According to GGA-PBEsol, BeAgVO4 [I-4, tetragonal] has a minimum optical phonon frequency ω_min at the Γ point (imaginary modes negative) of 68.30 cm⁻¹, a relative permittivity εr (electronic contribution, averaged over directions) of 4.639, a Tr(κL)/3 at 300 K of 3.082 W m-1 K-1, a κL perpendicular to c at 300 K of 3.362 W m-1 K-1, a κL,c(300 K) of 2.522 W m-1 K-1 and an average lattice thermal conductivity of the isotopically pure crystal at 300 K of 3.086 W m-1 K-1.
According to r2SCAN+SOC, W2TaVC4 [R-3m, rhombohedral] has an electronic DOS in a window of about ±0.2 eV centered on the Fermi energy of 0.472 states/eV per atom.
According to HSE, Rb2CsNbO4 [I-42m, tetragonal] has an elastic stiffness c33 of 25.69 GPa, an elastic stiffness c44 of 13.19 GPa, a Poisson's ratio (Hill) of 0.369, a polycrystalline longitudinal elastic wave velocity vl of 3.154 km s⁻¹, a transverse sound velocity vt of the polycrystalline aggregate of 1.437 km s⁻¹ and a Debye temperature from elastic constants of 164.3 K.
According to r²SCAN, Rb2NaLuF6 [I4/m, tetragonal] has a minimum optical phonon frequency ω_min at the Γ point (imaginary modes negative) of 19.19 cm⁻¹, a relative permittivity εr (electronic contribution, averaged over directions) of 2.075, a long-wavelength index of refraction (isotropic average) of 1.440 and a birefringence Δn (ne − no) of 0.000.